Calculations on the point defect F(N) (next to 3 Mo and 3 V) in Mo2VTiN4 (P-6m2, No. 187) (substituted fraction x = 1/16) with r2SCAN+SOC yield an average DOS within approximately ±0.4 eV of the Fermi level of 0.418 states/eV per atom.
With DFT (r2SCAN), we obtain for Co substituting for Mn in TiMnRuSn (F-43m) (1 in 8) an average DOS within approximately ±0.4 eV of the Fermi level of 0.578 states/eV per atom, a spin polarization near the Fermi level of -63.64 %, a M_tot per cell of 8.519 μB and a largest single-site spin moment (m_max) of 3.607 μB.
Calculations on the neutral point defect v(Se) in SnCu2AgSe4 (I-42m, No. 121) (32 atoms/cell) with hybrid DFT (HSE06) (remark: doubtful: the run may have ended in a false, metastable or unconverged electronic or spin state) yield an average DOS within approximately ±0.4 eV of the Fermi level of 0.426 states/eV per atom.
Calculations on the neutral point defect v(La) in ZnLa2Ca (P4/mmm, No. 123) (32 atoms/cell) with HSE03 yield an average DOS within approximately ±0.4 eV of the Fermi level of 0.896 states/eV per atom.
With BEEF-vdW, we obtain for the neutral point defect B(i) in Mo15Nb (Pm-3m, No. 221) (32 atoms/cell) an average DOS within approximately ±0.4 eV of the Fermi level of 0.658 states/eV per atom.
Calculations on CaNiGa4 (Pmma) with BEEF-vdW yield an average DOS within approximately ±0.4 eV of the Fermi level of 0.336 states/eV per atom.
With DFT (r2SCAN), we obtain for the neutral point defect Au(Ca) in Al2AuPtCa (P4/nmm, No. 129) (30 atoms/cell) an average DOS within approximately ±0.4 eV of the Fermi level of 0.438 states/eV per atom.
With DFT (r2SCAN), we obtain for the point defect In(Sn) in SnAg5Mg6 (Immm, No. 71) (substituted fraction x = 1/4) (remark: doubtful) an average DOS within approximately ±0.4 eV of the Fermi level of 0.252 states/eV per atom.
Calculations on the neutral point defect v(Au) in AuPt (P4/nmm, No. 129) (36 atoms/cell) with DFT-PBEsol yield an average DOS within approximately ±0.4 eV of the Fermi level of 0.912 states/eV per atom.
Calculations on the neutral point defect v(La) in LaCaN4 (C2, No. 5) (24 atoms/cell) with r2SCAN+SOC yield an average DOS within approximately ±0.4 eV of the Fermi level of 0.436 states/eV per atom.
Calculations on a neutral Sn vacancy (7-fold site) in Rh3Sn7 (Im-3m) (40-atom cell) with hybrid DFT (HSE06) yield an average DOS within approximately ±0.4 eV of the Fermi level of 0.302 states/eV per atom.
With hybrid DFT (HSE06), we obtain for the neutral point defect Pt(Al) (next to 5 Al, 4 Ni and 4 Pt) in Al5Ni2PtCo2 (P4mm, No. 99) (40 atoms/cell) an average DOS within approximately ±0.4 eV of the Fermi level of 0.291 states/eV per atom.
With hybrid DFT (HSE06), we obtain for the neutral point defect Mo(Si) (10-fold site) in Mo3Si4 (I4/mmm, No. 139) (35 atoms/cell) an average DOS within approximately ±0.4 eV of the Fermi level of 0.234 states/eV per atom.
With hybrid DFT (HSE06), we obtain for Mo3K2As3 (P-6m2, No. 187) an average DOS within approximately ±0.4 eV of the Fermi level of 0.302 states/eV per atom.
Calculations on Ti2AlN (R3m) with vdW-DF-cx yield an average DOS within approximately ±0.4 eV of the Fermi level of 0.451 states/eV per atom.
Calculations on the point defect Pt(In) in InNi3 (P63/mmc, No. 194) (substituted fraction x = 1/6) with BEEF-vdW yield an average DOS within approximately ±0.4 eV of the Fermi level of 1.253 states/eV per atom, a spin polarization near the Fermi level of -19.60 % and a largest single-site spin moment (m_max) of 0.199 μB.
Calculations on the point defect I(Te) (site 1 of 3) in PdPt3Te8 (C2/m, No. 12) (substituted fraction x = 1/24) with hybrid DFT (HSE06) (remark: doubtful: the cells may differ in a second way, such as a distortion that only some of them made, so their differences needn't come from the stated change) yield an average DOS within approximately ±0.4 eV of the Fermi level of 0.309 states/eV per atom.
With DFT-PBEsol, we obtain for a two-dimensional (2D) nanosheet of Mo3Ta3S5NSe6 (short dopant–dopant distance) (remark: doubtful: the cells may differ in a second way, such as a distortion that only some of them made, so their differences needn't come from the stated change) an average DOS within approximately ±0.4 eV of the Fermi level of 0.463 states/eV per atom.
Calculations on the point defect La(Ta) (site 1 of 2) in monoclinic tantalum(IV) telluride (C2/m, No. 12) (substituted fraction x = 1/9) with DFT (r2SCAN) yield an average DOS within approximately ±0.4 eV of the Fermi level of 0.482 states/eV per atom.
Calculations on Au4Ti (I4/m, No. 87) with mBEEF yield an average DOS within approximately ±0.4 eV of the Fermi level of 0.696 states/eV per atom.
With hybrid DFT (HSE06), we obtain for tungsten hemiboride (I4/mcm, No. 140) an average DOS within approximately ±0.4 eV of the Fermi level of 0.413 states/eV per atom.
Calculations on Rh substituting for Ge in A15 Nb3Ge (Pm-3n) (25% Rh) with hybrid DFT (HSE06) yield an average DOS within approximately ±0.4 eV of the Fermi level of 0.747 states/eV per atom.
With DFT (r2SCAN), we obtain for the point defect Ta(Ti) in ordered Zr0.5Ti0.5IrCoZn (P-4m2, No. 115) (substituted fraction x = 1/4) (remark: doubtful: the average over energy may be far from the value at the Fermi level itself, and can even change the other way) an average DOS within approximately ±0.4 eV of the Fermi level of 0.437 states/eV per atom.
With vdW-DF3-opt2, we obtain for the point defect Cd(Al) (site 1 of 2) in Al3ZnNi4 (P4/mmm, No. 123) (substituted fraction x = 1/12) an average DOS within approximately ±0.4 eV of the Fermi level of 0.485 states/eV per atom.
With HSEsol, we obtain for Yb9Si14Ge (R3, No. 146) an average DOS within approximately ±0.4 eV of the Fermi level of 0.382 states/eV per atom.
Calculations on V substituting for Al (next to 9 Al and 3 Mn) in γ2-Mn5Al8 (R3m) (1 in 16) with BEEF-vdW (remark: doubtful) yield an average DOS within approximately ±0.4 eV of the Fermi level of 0.776 states/eV per atom, a spin polarization near the Fermi level of 9.80 %, a M_tot per cell of 21.67 μB and a largest single-site spin moment (m_max) of 2.629 μB.
Calculations on the neutral point defect v(Cl) in RhAg2Cl6 (R-3, No. 148) (36 atoms/cell) with r2SCAN+D3(BJ) yield an average DOS within approximately ±0.4 eV of the Fermi level of 0.670 states/eV per atom.
Calculations on the point defect Cd(Ga) in GaZr2C (R-3m, No. 166) (doped with 25% cadmium) with WC yield an average DOS within approximately ±0.4 eV of the Fermi level of 0.441 states/eV per atom.
With r2SCAN+rVV10, we obtain for the point defect Be(Ge) in hexagonal Mn3Ge (substituted fraction x = 1/6) an average DOS within approximately ±0.4 eV of the Fermi level of 0.660 states/eV per atom, a spin polarization near the Fermi level of -33.05 %, a M_tot per cell of 59.63 μB and a largest single-site spin moment (m_max) of 3.432 μB.
With TASK, we obtain for the neutral point defect v(Y) in GaYSr (P4/nmm, No. 129) (24 atoms/cell) an average DOS within approximately ±0.4 eV of the Fermi level of 0.728 states/eV per atom.
Calculations on CuNiY (Pmma, No. 51) with DFT (r2SCAN) yield an average DOS within approximately ±0.4 eV of the Fermi level of 0.674 states/eV per atom.
With HISS, we obtain for BaNb7O9 (P4/mmm) an average DOS within approximately ±0.4 eV of the Fermi level of 0.122 states/eV per atom.